Calculated properties

Sr2CuGaO3S (P4/nmm), Si on Ga's site by HSE06 → (1+/0) donor level above the valence band 2.04 eV, (1+/0) donor level below the conduction band 0.02 eV
chalcopyrite AgGaSe2, Se self-interstitial by r²SCAN+rVV10 with HSE06 band edges → (1+/0) donor level above the valence band 0.32 eV, (1+/0) donor level below the conduction band 1.12 eV
θ-Al2O3 (No. 12), vacancy–N complex (Vac_Al–N_O) by PBE0 (remark: N_O–v_Al(-3) may not be converged; N_O–v_Al can rearrange into a lower defect) → (2-/3-) triple acceptor level above the valence band 3.87 eV
As2O5 (No. 92), O vacancy defect, Wyckoff site 8b, x = 0.16, y = 0.26, z = 0.77 by r²SCAN with HSE06 band edges (remark: further charges may be stable) → (2+/0) transition level above the valence band 1.94 eV, (2+/0) transition level below the conduction band 1.74 eV
zinc-blende GeSi (F-43m), W on Si's site by r²SCAN with HSE06 band edges (remark: further charges may be stable) → (0/1-) acceptor level above the valence band 1.04 eV, (0/1-) acceptor level below the conduction band 0.06 eV
Tb2Ti2O5S2 (I4/mmm), N on O's site, site 8g at 0 0.5 0.1 by HSE06 (remark: further charges may be stable; 4f levels left out) → (0/1-) acceptor level above the valence band 0.00 eV, (0/1-) acceptor level below the conduction band 1.89 eV
La3InO6 (No. 36), N incorporated on the O sublattice, position 4a, x/a = 0, y/b = 0.47, z/c = 0.73 by HSE06 (remark: further charges may be stable) → (0/1-) acceptor level above the valence band 2.13 eV, (0/1-) acceptor level below the conduction band 2.14 eV
SrCu2GeS4 (No. 154), Al incorporated on the Ge sublattice by r²SCAN with HSE06 band edges → (0/1-) acceptor level above the valence band 0.08 eV, (0/1-) acceptor level below the conduction band 2.31 eV
C32H22F10N2O6 (No. 2), H vacancy defect, Wyckoff position 2i (0.26, 0.74, 0.36) by r²SCAN+rVV10 with HSE06 band edges (remark: further charges may be stable) → (1+/0) donor level above the valence band 0.40 eV, (1+/0) donor level below the conduction band 3.14 eV
sinoite (Si2N2O), N–F complex (N_O–F_O) by r2SCAN → (1+/0) donor level above the valence band 0.83 eV
Y(CN2)F (No. 11), F antisite on the N site, 2e (0.14, 0.25, 0.88) by r²SCAN with HSE06 band edges (remark: further charges may be stable) → (2+/0) transition level above the valence band 0.83 eV, (2+/0) transition level below the conduction band 3.73 eV
Y4Si2O7S3 (No. 141), S vacancy defect, position 4a, x/a = 0, y/b = 0.75, z/c = 0.12 by r²SCAN with HSE06 band edges (remark: further charges may be stable) → (2+/1+) double donor level above the valence band 2.80 eV, (2+/1+) double donor level below the conduction band 0.74 eV, (1+/0) donor level above the valence band 3.28 eV, (1+/0) donor level below the conduction band 0.25 eV